Calculated properties

elementary step HCOOH* + F* ⟶ HCOO* + HF* on F-precovered Mo(110) at 7.1 F per nm², 1.12 nm² of surface per periodic cell by rev-vdW-DF2 (remark: this method missed its lab check on clean surfaces' barriers; the layer rearranges into a higher form than its reference, and a lower one may exist) -> transition-state energy relative to the separately adsorbed reactants 0.40 eV, TS energy shift, covered minus clean surface, gas-referenced 0.68 eV
gas-phase oxidative addition RhCp(CO) + Si2H6 → Rh(SiH3)2Cp(CO) by ωB97X-D3(BJ) -> d(Si–Si) of the cleaved bond in the product 2.98 Å, Mayer bond order of the broken Si–Si bond in the product 0.12, Rh-Si distance (shorter new bond in the product) 2.32 Å, Rh-Si Mayer bond order (shorter new bond in the product) 0.85, Rh-Si distance (longer new bond in the product) 2.33 Å, Rh-Si Mayer bond order (longer new bond in the product) 0.84